First-principles data

Formula	System	Theory	Remark	Result
a-InGaZnO (In:Ga:Zn = 4:1:1)	In atom (bonded to 6 O; 3.87 Å from the defect) at an O vacancy holding one H (charge -1; as H on metal; the missing O was bonded to 4 In; nearest metals In at 1.9 Å, In at 1.9 Å, In at 2.2 Å, In at 2.7 Å and In at 3.9 Å)	DFT-r2SCAN	not checked against measurements; a learned potential made the glass; it may ionize in a larger cell; metals trap two of the electrons, and in HSE06 such forms are almost never as stable as charge +1; without the cell's charged background, about 0.2 eV higher per unit of positive charge; with the core hole its sign may differ	initial-state In 1s core-level shift (CLS) from the mean In binding energy in the defect-free film -0.29 eV; initial-state In 1s core-level binding energy shift relative to the same atom in the defect-free structure -0.02 eV
a-InGaZnO (In:Ga:Zn = 5:1:3)	In atom (neighbours O at 2.07, 2.07, 2.10 and 2.15 Å; H at 1.81 Å; nearest metal Zn at 3.22 Å; 1.81 Å from the defect) at interstitial H (charge -1; as H on metal; nearest metals In at 1.8 Å, In at 1.9 Å, Zn at 2.7 Å, Zn at 3.4 Å and In at 3.4 Å)	DFT-r2SCAN	not checked against measurements; a learned potential made the glass; usually not the lowest form at this charge; includes a lasting rearrangement of the glass; without the cell's charged background, about 0.2 eV higher per unit of positive charge; with the core hole its sign may differ	initial-state In 1s core-level shift (CLS) from the mean In binding energy in the defect-free film -0.21 eV; initial-state In 1s core-level binding energy shift relative to the same atom in the defect-free structure 0.12 eV
amorphous In-Ga oxide (In:Ga = 3:1)	In atom (bonded to 6 O; to 5 O without the defect; 2.56 Å from the defect) at interstitial H (charge -1; as a hydroxyl; nearest metals In at 2.6 Å, In at 2.6 Å, In at 2.7 Å, In at 2.7 Å and In at 3.1 Å)	DFT-r2SCAN	not checked against measurements; a learned potential made the glass; metals trap two of the electrons, and in HSE06 such forms are almost never as stable as charge +1; includes a lasting rearrangement of the glass; without the cell's charged background, about 0.2 eV higher per unit of positive charge; with the core hole its sign may differ	initial-state In 1s core-level shift (CLS) from the mean In binding energy in the defect-free film 0.30 eV; initial-state In 1s core-level binding energy shift relative to the same atom in the defect-free structure 0.17 eV
a-InGaZnO4 cooled at a rate of 270 × 10¹² K/s	In atom (bonded to 4 O; 3.87 Å from the defect) at an O vacancy with one H 4.0 Å away (charge -1; as H on metal; the missing O was bonded to 2 In and 1 Ga; the metals nearest to the vacant site are Zn at 1.7 Å, In at 2.0 Å, In at 2.5 Å, Zn at 3.0 Å and Ga at 3.5 Å)	DFT-r2SCAN	not checked against measurements; a learned potential made the glass; it may ionize in a larger cell; metals trap two of the electrons, and in HSE06 such forms are almost never as stable as charge +1; without the cell's charged background, about 0.2 eV higher per unit of positive charge; with the core hole its sign may differ	initial-state In 1s core-level shift (CLS) from the mean In binding energy in the defect-free film 0.11 eV; initial-state In 1s core-level binding energy shift relative to the same atom in the defect-free structure -0.10 eV
amorphous InZnO_x (In/Zn = 1/2)	In atom (bonded to 6 O; 3.81 Å from the defect) at an O vacancy holding two H (charge 0; as two H on metals; the missing O was bonded to 2 In and 2 Zn; nearest metals Zn at 1.9 Å, In at 2.4 Å, Zn at 2.6 Å, In at 2.8 Å and Zn at 3.0 Å)	DFT-r2SCAN	not checked against measurements; a learned potential made the glass; with the core hole its sign may differ	initial-state In 1s core-level shift (CLS) from the mean In binding energy in the defect-free film -0.23 eV; initial-state In 1s core-level binding energy shift relative to the same atom in the defect-free structure 0.09 eV
a-InGaZnO (In:Ga:Zn = 3:2:1)	In atom (bonded to 5 O; 3.99 Å from the defect) at an O vacancy (charge 0; the missing O was bonded to 3 In and 1 Ga; nearest metals In at 1.9 Å, In at 2.1 Å, In at 2.4 Å, Ga at 2.4 Å and Ga at 3.7 Å)	DFT-r2SCAN	not checked against measurements; a learned potential made the glass; it may ionize in a larger cell; with the core hole its sign may differ	initial-state In 1s core-level shift (CLS) from the mean In binding energy in the defect-free film -0.40 eV; initial-state In 1s core-level binding energy shift relative to the same atom in the defect-free structure -0.17 eV
a-InGaZnO (In:Ga:Zn = 10:1:1)	In atom (with a share of the trapped electrons; neighbours O at 2.16, 2.19, 2.22 and 2.28 Å; nearest metal In at 2.95 Å; 2.94 Å from the defect) at interstitial H (charge -1; as a hydroxyl; nearest metals In at 2.4 Å, In at 2.5 Å, In at 2.7 Å, In at 2.9 Å and Ga at 3.2 Å)	DFT-r2SCAN	not checked against measurements; a learned potential made the glass; it may ionize in a larger cell; metals trap two of the electrons, and in HSE06 such forms are almost never as stable as charge +1; includes a lasting rearrangement of the glass; without the cell's charged background, about 0.2 eV higher per unit of positive charge; with the core hole its sign may differ	initial-state In 1s core-level shift (CLS) from the mean In binding energy in the defect-free film 0.32 eV; initial-state In 1s core-level binding energy shift relative to the same atom in the defect-free structure 0.36 eV
a-InGaZnO (In:Ga:Zn = 5:1:6)	In atom (bonded to 5 O; 2.74 Å from the defect) at an O vacancy holding two H (charge 0; as one H on metal and a hydroxyl; the missing O was bonded to 2 In and 1 Ga; nearest metals Ga at 1.9 Å, In at 2.3 Å, In at 2.5 Å, Zn at 3.2 Å and Zn at 3.8 Å)	DFT-r2SCAN	not checked against measurements; a learned potential made the glass; it may ionize in a larger cell; with the core hole its sign may differ	initial-state In 1s core-level shift (CLS) from the mean In binding energy in the defect-free film 0.29 eV; initial-state In 1s core-level binding energy shift relative to the same atom in the defect-free structure 0.32 eV
a-InGaZnO (In:Ga:Zn = 3:1:1)	In atom (bonded to 4 O; to 5 O without the defect; 3.07 Å from the defect) at an O vacancy (charge +2; the missing O was bonded to 4 In; nearest metals In at 2.2 Å, In at 2.5 Å, In at 2.6 Å, In at 2.7 Å and In at 3.1 Å)	DFT-r2SCAN	not checked against measurements; a learned potential made the glass; without the cell's charged background, about 0.2 eV higher per unit of positive charge; with the core hole its sign may differ	initial-state In 1s core-level shift (CLS) from the mean In binding energy in the defect-free film 0.19 eV; initial-state In 1s core-level binding energy shift relative to the same atom in the defect-free structure -0.07 eV
a-InGaZnO (In:Ga:Zn = 1:4:1)	In atom (neighbours O at 2.05, 2.11, 2.12, 2.16 and 2.19 Å; nearest metal Zn at 2.91 Å), non-defective cell, melt-quench realization 8	DFT-r2SCAN	not checked against measurements; a learned potential made the glass	initial-state In 1s core-level shift (CLS) from the mean In binding energy in the defect-free film -0.35 eV
amorphous InGaO_x (In/Ga = 1/2)	In atom (bonded to 5 O; 3.12 Å from the defect) at an O vacancy holding one H (charge +1; as H on metal; the missing O was bonded to 2 In and 1 Ga; nearest metals Ga at 1.9 Å, In at 2.7 Å, Ga at 3.0 Å, Ga at 3.2 Å and In at 3.2 Å)	DFT-r2SCAN	not checked against measurements; a learned potential made the glass; without the cell's charged background, about 0.2 eV higher per unit of positive charge; with the core hole its sign may differ	initial-state In 1s core-level shift (CLS) from the mean In binding energy in the defect-free film 0.05 eV; initial-state In 1s core-level binding energy shift relative to the same atom in the defect-free structure 0.23 eV
amorphous InGaO_x (In/Ga = 2/1)	In atom (bonded to 6 O; 3.71 Å from the defect) at interstitial H (charge -1; as H on metal; nearest metals In at 1.9 Å, In at 1.9 Å, Ga at 2.3 Å, In at 3.2 Å and Ga at 3.3 Å)	DFT-r2SCAN	not checked against measurements; a learned potential made the glass; usually not the lowest form at this charge; without the cell's charged background, about 0.2 eV higher per unit of positive charge; with the core hole its sign may differ	initial-state In 1s core-level shift (CLS) from the mean In binding energy in the defect-free film -0.31 eV; initial-state In 1s core-level binding energy shift relative to the same atom in the defect-free structure -0.03 eV
a-InGaZnO (In:Ga:Zn = 1:2:1)	In atom (bonded to 6 O; 2.66 Å from the defect) at an O vacancy with two H 2.2 and 4.7 Å away (charge +2; as one H on metal and a hydroxyl; the missing O was bonded to 2 In, 1 Ga and 1 Zn; the metals nearest to the vacant site are Zn at 2.0 Å, Ga at 2.1 Å, In at 2.5 Å, In at 2.9 Å and Ga at 3.2 Å)	DFT-r2SCAN	not checked against measurements; a learned potential made the glass; without the cell's charged background, about 0.2 eV higher per unit of positive charge; with the core hole its sign may differ	initial-state In 1s core-level shift (CLS) from the mean In binding energy in the defect-free film -0.23 eV; initial-state In 1s core-level binding energy shift relative to the same atom in the defect-free structure 0.72 eV
amorphous InZnO_x (In/Zn = 2/1)	In atom (bonded to 6 O; 2.72 Å from the defect) at interstitial H (charge -1; as a hydroxyl; nearest metals Zn at 2.3 Å, Zn at 2.4 Å, Zn at 2.7 Å, In at 2.7 Å and In at 3.0 Å)	DFT-r2SCAN	not checked against measurements; a learned potential made the glass; it may ionize in a larger cell; metals trap two of the electrons, and in HSE06 such forms are almost never as stable as charge +1; without the cell's charged background, about 0.2 eV higher per unit of positive charge; with the core hole its sign may differ	initial-state In 1s core-level shift (CLS) from the mean In binding energy in the defect-free film -0.14 eV; initial-state In 1s core-level binding energy shift relative to the same atom in the defect-free structure 0.03 eV
a-InGaZnO (In:Ga:Zn = 4:2:3)	In atom (bonded to 6 O; 3.83 Å from the defect) at an O vacancy with one H 2.8 Å away (charge -1; as H on metal; the missing O was bonded to 3 In; the metals nearest to the vacant site are In at 1.9 Å, In at 2.0 Å, In at 2.5 Å, In at 3.1 Å and In at 3.2 Å)	DFT-r2SCAN	not checked against measurements; a learned potential made the glass; metals trap two of the electrons, and in HSE06 such forms are almost never as stable as charge +1; without the cell's charged background, about 0.2 eV higher per unit of positive charge; with the core hole its sign may differ	initial-state In 1s core-level shift (CLS) from the mean In binding energy in the defect-free film 0.04 eV; initial-state In 1s core-level binding energy shift relative to the same atom in the defect-free structure -0.07 eV
a-InGaZnO (In:Ga:Zn = 2:3:1)	In atom (bonded to 6 O; 3.92 Å from the defect) at interstitial H (charge +1; as a hydroxyl; nearest metals Ga at 2.4 Å, Ga at 2.6 Å, In at 2.7 Å, Ga at 2.8 Å and Ga at 3.0 Å)	DFT-r2SCAN	not checked against measurements; a learned potential made the glass; without the cell's charged background, about 0.2 eV higher per unit of positive charge; with the core hole its sign may differ	initial-state In 1s core-level shift (CLS) from the mean In binding energy in the defect-free film 0.33 eV; initial-state In 1s core-level binding energy shift relative to the same atom in the defect-free structure -0.17 eV